TiMo5 in P2/m, (100) surface, 8.3 Å film; EAM (force field); surface energy: 2.59 J/m²